First-principles data

crystal, method, work of separation W_sep [J/m^2], shortest interfacial contact distance [Å], contact potential difference [eV]
hexagonal WN(10-10) with a tetragonal Ti5Si4(001) overlayer, r2SCAN+rVV10, 2.69, 1.86, -0.67
trigonal Sb2Te(0001) with a hexagonal Cr2AlC(0001) overlayer, r2SCAN+rVV10, 2.61, 2.53, 0.38